Computed values

When Co$_{2}$AlGe [P4/mmm] is calculated with HSEsol, the density of states within about 0.4 eV of the Fermi level is 0.240 states/eV per atom.